First-principles data

r²SCAN+rVV10 gives non-crystalline Ti-Al-O (cation ratio Ti:Al = 91:9) (remark: a learned potential made the glass) a κ_min (Cahill-Pohl, 300 K) of 1.3 W/m-K, a κ_min (Cahill-Pohl, high-T limit) of 1.6 W/m-K, a longitudinal acoustic (LA) sound velocity vLA of 6.69 km s⁻¹ and a shear wave velocity of 3.61 km s⁻¹.

r²SCAN+rVV10 predicts that non-crystalline SiN0.724 (density 2.467 g/cm³) (remark: a learned potential made the glass) has a κ_min (Cahill-Pohl, 300 K) of 1.3 W/m-K, a κ_min (Cahill-Pohl, high-T limit) of 1.8 W/m-K, a longitudinal acoustic (LA) sound velocity vLA of 8.72 km s⁻¹ and a shear wave velocity of 5.29 km s⁻¹.

r²SCAN+rVV10 gives non-crystalline lead tellurium oxide (Pb0.4Te0.6O1.6) (remark: a learned potential made the glass) a κ_min (Cahill-Pohl, 300 K) of 0.41 W/m-K, a κ_min (Cahill-Pohl, high-T limit) of 0.42 W/m-K, a longitudinal acoustic (LA) sound velocity vLA of 2.52 km s⁻¹ and a shear wave velocity of 1.31 km s⁻¹.

r²SCAN+rVV10 predicts that non-crystalline indium silicon zinc oxide (In0.7Si0.21Zn0.09O1.56) (remark: a learned potential made the glass) has a κ_min (Cahill-Pohl, 300 K) of 0.92 W/m-K, a κ_min (Cahill-Pohl, high-T limit) of 1.0 W/m-K, a longitudinal acoustic (LA) sound velocity vLA of 4.98 km s⁻¹ and a shear wave velocity of 2.58 km s⁻¹.

r²SCAN+rVV10 predicts that non-crystalline gallium tin zinc oxide (Ga0.45Sn0.35Zn0.2O1.575) (remark: a learned potential made the glass) has a κ_min (Cahill-Pohl, 300 K) of 1.0 W/m-K, a κ_min (Cahill-Pohl, high-T limit) of 1.2 W/m-K, a longitudinal acoustic (LA) sound velocity vLA of 5.40 km s⁻¹ and a shear wave velocity of 2.81 km s⁻¹.

r²SCAN+rVV10 gives non-crystalline SiB0.484C0.129 (density 2.505 g/cm³) (remark: a learned potential made the glass) a κ_min (Cahill-Pohl, 300 K) of 1.3 W/m-K, a κ_min (Cahill-Pohl, high-T limit) of 1.8 W/m-K, a longitudinal acoustic (LA) sound velocity vLA of 8.64 km s⁻¹ and a shear wave velocity of 5.05 km s⁻¹.

r²SCAN+rVV10 predicts that non-crystalline Se-As-Ge-S (22 at.% As, 21 at.% Ge and 6 at.% S, balance Se) (remark: a learned potential made the glass; its conductivities tend to be high) has a κ_min (Cahill-Pohl, 300 K) of 0.28 W/m-K, a κ_min (Cahill-Pohl, high-T limit) of 0.29 W/m-K, a longitudinal acoustic (LA) sound velocity vLA of 2.36 km s⁻¹ and a shear wave velocity of 1.27 km s⁻¹.

r²SCAN+rVV10 gives non-crystalline Se-Ge-Te (28 at.% Ge and 17 at.% Te, balance Se) (remark: a learned potential made the glass; its conductivities tend to be high) a κ_min (Cahill-Pohl, 300 K) of 0.25 W/m-K, a κ_min (Cahill-Pohl, high-T limit) of 0.25 W/m-K, a longitudinal acoustic (LA) sound velocity vLA of 2.20 km s⁻¹ and a shear wave velocity of 1.18 km s⁻¹.

r²SCAN+rVV10 predicts that non-crystalline LaHfON (21.7 at.% La, 18.5 at.% Hf, 40 at.% O and 19.7 at.% N) (remark: a learned potential made the glass) has a κ_min (Cahill-Pohl, 300 K) of 0.72 W/m-K, a κ_min (Cahill-Pohl, high-T limit) of 0.77 W/m-K, a longitudinal acoustic (LA) sound velocity vLA of 4.35 km s⁻¹ and a shear wave velocity of 2.22 km s⁻¹.

r²SCAN+rVV10 gives amorphous Nb53La47 oxide (remark: a learned potential made the glass) a κ_min (Cahill-Pohl, 300 K) of 0.80 W/m-K, a κ_min (Cahill-Pohl, high-T limit) of 0.87 W/m-K, a longitudinal acoustic (LA) sound velocity vLA of 4.67 km s⁻¹ and a shear wave velocity of 2.36 km s⁻¹.

r²SCAN+rVV10 predicts that non-crystalline SiZrON (32.3 at.% Si, 7.6 at.% Zr, 21.1 at.% O and 39.1 at.% N) (remark: a learned potential made the glass) has a κ_min (Cahill-Pohl, 300 K) of 1.3 W/m-K, a κ_min (Cahill-Pohl, high-T limit) of 1.7 W/m-K, a longitudinal acoustic (LA) sound velocity vLA of 7.90 km s⁻¹ and a shear wave velocity of 4.38 km s⁻¹.

r²SCAN+rVV10 gives non-crystalline Te-Ga-Sb-Se (17 at.% Ga, 15 at.% Sb and 6 at.% Se, balance Te) (remark: a learned potential made the glass; its conductivities tend to be high) a κ_min (Cahill-Pohl, 300 K) of 0.25 W/m-K, a κ_min (Cahill-Pohl, high-T limit) of 0.26 W/m-K, a longitudinal acoustic (LA) sound velocity vLA of 2.32 km s⁻¹ and a shear wave velocity of 1.26 km s⁻¹.